Simulation summary

rock-salt NbC, ion: Cu, by: interstitial, directions: 3 | a learned potential (on structures that it relaxed and DFT didn't) | migration barrier for interstitial Cu in all three directions, by a learned potential: 2.04 eV
YHf3N4 [P63/mmc], ion: Cu, by: interstitial, directions: 3 | a learned potential (on structures that it relaxed and DFT didn't) | migration barrier for interstitial Cu in all three directions, by a learned potential: 1.56 eV